Calculated properties

When C (carbon) (space group P63/mmc, no. 194) (graphitic phase, under uniaxial tensile stress along [2-1-10]) is calculated with r2SCAN+rVV10, the length of the most stretched C–C bond at 37.5% tensile strain is 1.837 Å.